Computed values

Task: estimate the DFT (r2SCAN) result for orthorhombic BaY2S4 (space group No. 63).
Answer: calculated E_gap 1.7 eV

Q: What does HSEsol give for TlYP2Se6 (space group P21)?
A: The calculated E_gap is 2.1 eV.

Q: What does DFT-PBE give for CsCl-type GdRh?
A: The calculated E_gap is 0.0 eV.

Task: estimate the DD-r2SCANH with spin-orbit coupling result for Li2SnSe3 (space group P-31m).
Answer: calculated E_gap 1.4 eV